Zn₄Ag₃Pt [No. 123] by r2SCAN+SOC → DOS within ~0.2 eV of EF 0.270 states/eV per atom
PdCoLaSb₂ [No. 67], Ni dopant on a Co site, 1 out of 6 by r2SCAN → DOS within ~0.4 eV of EF 0.465 states/eV per atom
Cu₁₂Sr [No. 12] by r2SCAN → a-axis length 9.780 Å, length of lattice vector b 8.514 Å, c 4.812 Å
Ce₄B₃C₅ [No. 25] by r2SCAN → DOS within ~0.4 eV of EF 0.664 states/eV per atom
URuSn [P-62m] by LDA (remark: doubtful: it includes the strain energy of another functional's geometry) → enthalpy of formation -0.13 eV/atom
V₂CuO₆ [No. 2] by PBEsol+DMFT → largest lasting magnetic moment of any d shell in the paramagnetic regime 0.776 μ_B, highest instantaneous on-site magnetic moment of the d electrons 1.452 μ_B
Cs2Cd2SPo2 [C2/m] by r2SCAN → a-axis length 15.00 Å, length of lattice vector b 4.781 Å, c 9.175 Å
Fe₅Ge (112̄0) [No. 164], t_film = 4.0 Å by PBEsol → magnetic moment per atom 1.98 Bohr magnetons per atom
FeTi2O5 [Cmcm] by HSE06 (remark: doubtful) → computed largest gap near EF 1.739 eV
Nb₂Ta₆CN₃ [No. 10], Sb dopant on a Nb site, 1 out of 4 by PBEsol → ΔE_sub 3.83 eV
CdPbBr₂I₂ [No. 12], sheet, 2 ML by PBEsol+D3(BJ) (remark: doubtful) → direction-averaged hole mass mh (harmonic mean) 0.743 m0
gamma2-Al₈Mn₅, Ag dopant on a Mn site (next to 6 Al and 6 Mn), 1 out of 10 by r2SCAN → DOS within ~0.4 eV of EF 0.495 states/eV per atom, spin polarization near the Fermi level -28.11 %, maximum spin magnetic moment on a single atom 3.533 μ_B
Pt₆Rh₂Ru (010) [No. 12], t_film = 3.9 Å by PBEsol → DOS within ~0.2 eV of EF 1.699 states/eV per atom
CrPdO₄ (110) [No. 109], t_film = 4.5 Å by HSE06 → computed minimum vertical band gap 2.257 eV, maximum spin magnetic moment on a single atom 0.000 μ_B
CdAg₂SiS₃Te [No. 8] by rev-vdW-DF2 (remark: doubtful: it includes the strain energy of another functional's geometry) → enthalpy of formation -0.39 eV/atom
Cu₂Ba₂O₃, (100) film, about 13 Å thick, orientation given in the ordered crystal's axes, with lead in place of the outermost barium by HSE06 → E_vac − E_VBM 5.12 eV
BiMoTi₄ (110) [No. 12], t_film = 12.9 Å by HSE06 → DOS within ~0.2 eV of EF 0.504 states/eV per atom
ZnMgSr₂ (112̄0) [No. 160], t_film = 9.5 Å by r2SCAN → surface energy 0.54 J/m2
Ni₄MgP₂ [No. 166] by SevenNet-0 (machine-learned potential) → enthalpy of formation -0.53 eV/atom
Y2PdGa [Fm-3m] by rMS-RPBEl (remark: doubtful: it includes the strain energy of another functional's geometry) → enthalpy of formation -0.75 eV/atom
GaAg₂AuLa₄ [No. 166] by r2SCAN → DOS within ~0.2 eV of EF 0.814 states/eV per atom
Cr₃V (001) [No. 63], t_film = 6.0 Å by optPBE-vdW → computed energy band gap 0.00 eV
Sn₇Nb₁₀ [No. 162], neutral O interstitial, 34-atom cell, Sn-rich growth conditions by LDA (remark: doubtful: it includes the strain energy of another functional's geometry) → ΔEf -3.42 eV
MoWS₃Se [No. 6] by rev-vdW-DF2 → a-axis length 5.546 Å, length of lattice vector b 3.207 Å, c 6.519 Å, volumetric mass density 6.792 g/cm^3, average distance from each atom to its closest neighbor 2.431 Å, angle β between the conventional lattice vectors a and c 106.4 °